LDA run on Ta2Te8ICl (P1) (remark: doubtful: it includes the strain energy of another functional's geometry) finished: energy of mixing from TaTe4I and TaTe4Cl in the P-1 structure = 6.239 meV/atom